Computed values

We ran r2SCAN+U on LiNbO3-type manganese metatitanate and found that its mass per unit volume is 4.65 g/cm3 and its decomposition energy ΔE_d (compound minus competing phases) is 37 meV atom⁻¹. Experiment gives it a density of 4.68 g/cm³ (LiNbO3 structure (MnTiO3-II)).
We ran r2SCAN+rVV10 on K2Li10Ca7B48F12 (P4/mmm) (no spin) and found that its mass per unit volume is 2.48 g/cm3, its cohesive energy E_c is 5.61 eV/atom and its Fermi-level density of states is 0.007 per eV per atom.
When CaBi2ZrS6 (P-3m1) is calculated with r²SCAN, the mass per unit volume is 4.78 g/cm3, the decomposition energy ΔE_d (compound minus competing phases) is 59 meV atom⁻¹ and the cohesive energy E_c is 4.19 eV/atom.
When Cd3IrO6 (R-3) is calculated with r²SCAN, the mass per unit volume is 7.78 g/cm3, the decomposition energy ΔE_d (compound minus competing phases) is 30 meV atom⁻¹ and the cohesive energy E_c is 3.79 eV/atom.
We ran r²SCAN on Sr4S3 (R-3m) and found that its mass per unit volume is 3.34 g/cm3, its decomposition energy ΔE_d (compound minus competing phases) is 11 meV atom⁻¹, its cohesive energy E_c is 4.39 eV/atom and its Fermi-level density of states is 0.11 per eV per atom.
We ran r²SCAN on Mg3Zn2O5 (C2/m) and found that its mass per unit volume is 4.98 g/cm3, its decomposition energy ΔE_d (compound minus competing phases) is 37 meV atom⁻¹ and its cohesive energy E_c is 4.63 eV/atom.
We ran r²SCAN on Nd2TiVO6 (I4/m) and found that its mass per unit volume is 6.77 g/cm3 and its Fermi-level density of states is 0.03 per eV per atom.
We ran vdW-DF-cx on gallium monoselenide (I-4) and found that its mass per unit volume is 5.45 g/cm3 and its decomposition energy ΔE_d (compound minus competing phases) is 129 meV atom⁻¹. Measurements on GaSe (phase not stated) find a density of 5.03 g/cm³ (298 K).
We ran r2SCAN+rVV10 on Th2AsON (I-4m2) and found that its mass per unit volume is 9.74 g/cm3 and its cohesive energy E_c is 7.25 eV/atom.
We ran r2SCAN+U on DyV2O4 (I41md) and found that its mass per unit volume is 6.37 g/cm3 and its decomposition energy ΔE_d (compound minus competing phases) is 107 meV atom⁻¹.
We ran r2SCAN+U on BaFe4O7 (C2/c) and found that its mass per unit volume is 4.18 g/cm3 and its decomposition energy ΔE_d (compound minus competing phases) is 45 meV atom⁻¹.
When PtSn3O5 (C2/c) is calculated with r2SCAN+rVV10, the mass per unit volume is 8.77 g/cm3, the decomposition energy ΔE_d (compound minus competing phases) is 56 meV atom⁻¹, the cohesive energy E_c is 5.07 eV/atom and the Fermi-level density of states is 0.11 per eV per atom.